DFT results

Calculations on a F–In defect pair (FN–InGa) in gallium(III) nitride (charge +1, spin 1/2, about Cs symmetry, nucleus: Ga with 4 N at 1.93 to 1.99 Å, 5.23 Å from the atom with the most spin) with r²SCAN on HSE06 geometries (remark: this charge is never the stable one; the isotropic part lacks core polarization; in a test radical the isotropic part was over 25% off the all-electron value) yield a Fermi contact term for ⁶⁹Ga of 27.7 MHz and an anisotropic part (A∥ − a$_{iso}$)/2 of the ⁶⁹Ga hyperfine interaction of 1.64 MHz.